Computed values

Compound & System & Functional & Remark & Result \\
\hline
oxygen vacancy in amorphous Ga–Zn–O (Ga:Zn = 1:5) & averaged over samples & HSE06 + transition-state theory with r²SCAN prefactors & a learned potential made the glass; not checked against measurements & log10 of the defect diffusion coefficient in cm²/s at 100 °C, with the Fermi level at the CBM and trapping at charge 0 -24.3; log10 of the defect diffusion coefficient in cm²/s at 200 °C, with the Fermi level at the CBM and trapping at charge 0 -19.4; log10 of the defect diffusion coefficient in cm²/s at 300 °C, with the Fermi level at the CBM and trapping at charge 0 -16.2; log10 of the defect diffusion coefficient in cm²/s at 400 °C, with the Fermi level at the CBM and trapping at charge 0 -14.0 \\
CH$_{4}$ on the siloxane-terminated α-quartz SiO$_{2}$(0001) surface & molecularly adsorbed at 0.70 per nm² & rev-vdW-DF2//r²SCAN+rVV10 & not checked against measurements & adsorption energy (negative if bound) -0.12 eV \\